Computed values

According to r2SCAN+U, CsCrF4 (P-62m, No. 189) has a magnetic moment per atom of 0.00 μB/atom.
At the r2SCAN+rVV10 level, Na2CuMnCl6 (P2_1/c, No. 14) shows a mass density of 3.03 g cm⁻³ and a cohesive energy of 3.36 eV/atom.
According to DFT-HSE06, NaY2InSe4 (C2/m, No. 12) has a calculated band gap of 1.73 eV.
According to DFT-HSE06, SiO2 (I-43m, No. 217) has a calculated band gap of 7.49 eV. In experiments on SiO2 (quartz, P3121), the band gap is 9.0 eV (approximate).